{"compound": "AlGe2As", "space_group": "I-42d", "system": "(100) surface", "method": "DFT (r2SCAN)", "valence band maximum below the vacuum level [eV]": 4.83}
{"compound": "(0001) rhombohedral Tl2BaTe2 surface", "space_group": "R-3m, No. 166", "method": "r²SCAN+rVV10", "valence band maximum below the vacuum level [eV]": 4.04}
{"compound": "(100) cubic CoAsTe surface", "space_group": "P2_13, No. 198", "system": "spin-paired calculation", "method": "DFT (r2SCAN)", "valence band maximum below the vacuum level [eV]": 4.90}
{"compound": "(100) orthorhombic PrWN3 surface", "space_group": "Pna2_1, No. 33", "method": "DFT (r2SCAN)", "remark": "4f levels left out", "valence band maximum below the vacuum level [eV]": 5.23}
{"compound": "SrAs2", "space_group": "P21/c", "system": "(010) surface", "method": "r²SCAN+rVV10", "valence band maximum below the vacuum level [eV]": 3.23}
{"compound": "Nb2VO4", "space_group": "Pnnm", "system": "(010) surface", "method": "r²SCAN+U", "valence band maximum below the vacuum level [eV]": 2.75}
{"compound": "ZnBe4Se5", "space_group": "I-4", "system": "(120) surface", "method": "DFT (r2SCAN)", "valence band maximum below the vacuum level [eV]": 6.20}
{"compound": "(100) monoclinic PtSnS4 surface", "space_group": "P2/m, No. 10", "method": "r²SCAN+rVV10", "valence band maximum below the vacuum level [eV]": 6.44}
{"compound": "(11-20) rhombohedral ThTeS surface", "space_group": "R3m, No. 160", "method": "r²SCAN+rVV10", "valence band maximum below the vacuum level [eV]": 4.95}
{"compound": "(0001) trigonal CsYP2Se6 surface", "space_group": "P312, No. 149", "method": "r²SCAN+rVV10", "valence band maximum below the vacuum level [eV]": 4.23}
{"compound": "(0001) hexagonal thallium(I) sulfide surface", "space_group": "P6_3/mmc, No. 194", "method": "r²SCAN+rVV10", "valence band maximum below the vacuum level [eV]": 4.51}
{"compound": "(11-20) hexagonal GaAlSi2As2 surface", "space_group": "P6_3mc, No. 186", "method": "r²SCAN+rVV10", "valence band maximum below the vacuum level [eV]": 5.26}
{"compound": "RuAsSe", "space_group": "P-1", "system": "(100) surface", "method": "r²SCAN+rVV10", "valence band maximum below the vacuum level [eV]": 5.29}
{"compound": "(100) cubic NaBi2TaO6 surface", "space_group": "Pa-3, No. 205", "method": "DFT (r2SCAN)", "valence band maximum below the vacuum level [eV]": 6.39}
{"compound": "(0001) hexagonal CeOBr2 surface", "space_group": "P6_3/mmc, No. 194", "method": "r²SCAN+rVV10", "valence band maximum below the vacuum level [eV]": 7.31}
{"compound": "(0001) rhombohedral WMoS4 surface", "space_group": "R-3m, No. 166", "method": "r²SCAN+rVV10", "valence band maximum below the vacuum level [eV]": 5.41}
{"compound": "(100) orthorhombic Tl2CuAuO2 surface", "space_group": "F222, No. 22", "method": "r²SCAN+U", "valence band maximum below the vacuum level [eV]": 4.42}
{"compound": "(0001) rhombohedral platinum diselenide surface", "space_group": "R-3m, No. 166", "method": "r²SCAN+D4", "valence band maximum below the vacuum level [eV]": 5.45}
{"compound": "(010) monoclinic NaCuMgSiS4 surface", "space_group": "Pc, No. 7", "method": "DFT (r2SCAN)", "valence band maximum below the vacuum level [eV]": 5.51}
{"compound": "(112) tetragonal CsBa2SiO4F surface", "space_group": "I4/mcm, No. 140", "method": "DFT (r2SCAN)", "valence band maximum below the vacuum level [eV]": 3.20}
{"compound": "(001) orthorhombic LiNiAsO4 surface", "space_group": "Imma, No. 74", "method": "r²SCAN+U", "valence band maximum below the vacuum level [eV]": 7.48}
{"compound": "(10-10) trigonal Hg5CdS6 surface", "space_group": "P31m, No. 157", "method": "DFT (r2SCAN)", "valence band maximum below the vacuum level [eV]": 5.41}
{"compound": "(001) tetragonal Cu2HgSiSe4 surface", "space_group": "I-42m, No. 121", "method": "DFT (r2SCAN)", "valence band maximum below the vacuum level [eV]": 4.95}
{"compound": "Cs4Na2Y2(O2)F10", "space_group": "Fmmm", "system": "(010) surface", "method": "r²SCAN+rVV10", "valence band maximum below the vacuum level [eV]": 3.10}